First-principles data

r²SCAN+rVV10 gives KHgAs (space group P63/mmc) a V$_{zz}$(Hg) of 48.7 ×10²¹ V/m² and a mercury electric field gradient (EFG) asymmetry parameter of 0.00.
r²SCAN + SOC gives conduction electrons in PbCaBa (space group Pnma) (remark: The undoped crystal's own electrons and holes change the coefficient by 10 μV/K or more up to 10¹⁹ per cm³ at 600 K and up to 10²⁰ at 900 K, and the second set's often at heavier doping and lower temperature too. Those values hang on the gap, and on giving electrons and holes the same relaxation time. r2SCAN usually makes a gap too narrow) a peak thermoelectric power factor per relaxation time at 300 K of 7.8 ×10¹⁰ W/(m K² s).